First-principles data

Calculations on AgSbS in Pnma with r2SCAN+rVV10 yield a net magnetic moment μ of 0.0 Bohr magnetons per atom.

With DFT (r2SCAN), we obtain for the (101) surface of TlGa8Al7As16 in I-42m an E_surf of 0.7 J/m².

Calculations on intermetallic Rh3Bi4 in #12 with DFT (r2SCAN) yield an E_f of -0.2 eV per atom.

Calculations on Sn2SeS in #8 with optB86b-vdW yield an E_f of -0.5 eV per atom.

With r2SCAN+D4, we obtain for Bi2SeS2 in #12 a net magnetic moment μ of 0.0 Bohr magnetons per atom.

With DFT (r2SCAN), we obtain for intermetallic Fe3Ir in #225 a net magnetic moment μ of 2.4 Bohr magnetons per atom.

With r2SCAN+rVV10, we obtain for Y2Se3 in C2/m a net magnetic moment μ of 0.0 Bohr magnetons per atom.

Calculations on Ti19AsS36 in #164 with DFT (r2SCAN) yield an E_f of -1.5 eV per atom.

With DFT (r2SCAN), we obtain for intermetallic NiCu7 in #225 a modulus of rigidity of 64 GPa and a Young's modulus E of 170 GPa.

With DFT (r2SCAN), we obtain for MoFe3B4 (molybdenum iron boride) in #59 (remark: the magnetic order is undecided) a maximum magnetic moment on an individual atom of 2.14 μ_B, a saturation magnetization of 0.00 T, a magnitude of the spin polarisation of the Fermi-level density of states of 0.00 % and a ferromagnetic stabilization energy relative to the lowest competing magnetic order of -2 meV per magnetic atom.

Calculations on Hf2CsGe2S2 in #139 with r2SCAN+rVV10 yield a modulus of rigidity of 46 GPa and a Young's modulus E of 114 GPa.

Calculations on Zr23TiO24N16 in Pmm2 with r2SCANh yield a volume of 14 A^3/atom.